At the r2SCAN level, O on C's site next to a vacancy of C in C in Fd-3m shows a (+1/+2) CTL above the VBM of -0.05 eV, a (0/+1) CTL above the VBM of 1.29 eV, a (-1/0) CTL above the VBM of 2.34 eV and a (-2/-1) CTL above the VBM of 4.31 eV.
According to r2SCAN, C on B's site next to S on N's site in BN in F-43m (remark: C_B–S_N can rearrange into a lower defect) has a (+1/+2) CTL above the VBM of 3.35 eV.
According to HSE06, a v_{O} center in SrGeO3 in No. 221 (remark: further charges may be stable; The perfect crystal gains by a distortion that a defect or a carrier set off in another calculation, so it is probably unstable at 0 K, and these numbers are for the undistorted form) has a (+1/+2) CTL above the VBM of 1.98 eV, a (+1/+2) CTL below the CBM of 0.02 eV, a (0/+1) CTL above the VBM of 2.01 eV and a (0/+1) CTL below the CBM of 0.00 eV.
At the HSE06 level, a H_{i} center in beta-Ge3N4 in No. 176 shows a (-1/+1) CTL above the VBM of 3.31 eV and a (-1/+1) CTL below the CBM of 0.39 eV.